r2SCAN+rVV10 predicts that La2FeTe4 [C2] has a density of 6.34 g/cm³, an energy above competing phases of 172 meV/atom and a cohesive energy of 4.58 eV/atom.

HSE06 predicts that BiPaCl8 [Pnma] has a calculated band gap of 3.6 eV.

r2SCAN gives the (331) face of PaN2 [Fm-3m] a surface energy of 0.0 J/m².

r2SCAN+U+rVV10 predicts that Fe3SbO6 [P-3] has a net moment of 0.0 μB per atom.

r2SCAN+U predicts that CoInO3 [P63mc] has a bulk modulus of 185 GPa.

r2SCAN with spin-orbit coupling gives antimony arsenide [Pbam] an inversion energy by r2SCAN (negative if inverted) of -0.02 eV.

r2SCAN predicts that LiFeAlH6 [P31c] has a shear modulus of 33 GPa and a Young's modulus of 81 GPa.

r2SCAN+rVV10 predicts that ruthenium diselenide [Pa-3] has a bulk modulus of 155 GPa.